Calculated properties

Within HSEsol, Ni5PdSi3 in Amm2 (remark: doubtful: the cell and its end members may not have kept one structure) is found to have an energy of mixing from Pd2Si and Ni2Si in the P-62m structure of 46.97 meV/atom.
Within DFT-PBEsol, NiPd5Si3 in Amm2 (remark: doubtful: the cell and its end members may not have kept one structure) is found to have an energy of mixing from Pd2Si and Ni2Si in the P-62m structure of 49.91 meV/atom.
Within OFR2, PdNiSi in P-62m (remark: doubtful: the cell and its end members may not have kept one structure) is found to have an energy of mixing from Pd2Si and Ni2Si in the P-62m structure of 117.9 meV/atom.